{"formula": "slab of Ge(111) whose top-layer atoms are each capped with one H", "case": "etch step (*Ge)GeF3 + HF(g) → *GeH + GeF4(g) (HF breaking the last Ge-Ge back bond; once the site has reacted with 2 HF), periodic slab with a lateral area of 1.25 nm²", "xc": "HSE06-D3(BJ)//r²SCAN+rVV10", "remark": "r2SCAN+rVV10 missed its lab check on barriers; a barrierless path may exist; other bonds change too", "activation barrier (from the adsorbed state) [eV]": 2.25, "transition-state energy (relative to the separated reactants) [eV]": 1.90}
{"formula": "polar orthorhombic HfO2", "sg": "Pca21", "case": "diffusion of interstitial copper, path: the lowest for long-range travel along one line, charge +1", "xc": "PBEsol", "remark": "not checked against measurements", "migration barrier [eV]": 1.10, "migration volume (positive if pressure raises the barrier) [Å³]": 2.4, "slope of the migration barrier with tensile biaxial strain in the (001) plane [meV/%]": -71, "slope of the migration barrier with tensile strain under uniaxial stress along [100] [meV/%]": -58}